First-principles data

amorphous InGaZnO$_{4}$ quenched at 3 K/ps, O atom (bonded to 1 In, 1 Ga and 1 Zn; 3.38 Å from the defect) at interstitial H (charge -1; as a hydroxyl; nearest metals Ga at 2.4 Å, Zn at 2.5 Å, Zn at 2.9 Å, Zn at 2.9 Å and Ga at 3.1 Å)
functional: r²SCAN
remark: not checked against measurements; a learned potential made the glass; metals trap two of the electrons, and in HSE06 such forms are almost never as stable as charge +1; without the cell's charged background, about 0.2 eV higher per unit of positive charge; with the core hole its sign may differ
initial-state O 1s binding-energy shift (relative to its element's mean in the defect-free film): 0.04 eV
initial-state O 1s binding-energy shift (relative to the same atom without the defect): 0.19 eV